Computed values

DD-PBE0 on HSE06 geometries run on monoclinic HfO2, vacancy-Si pair (V_{Hf}–Si_{Hf}), charge state -3, total spin 1/2, approximate point group C1 finished: spin population summed over all Hf atoms = -0.02 electrons, spin population summed over all O atoms = 1.02 electrons, spin population summed over all Si atoms = 0.00 electrons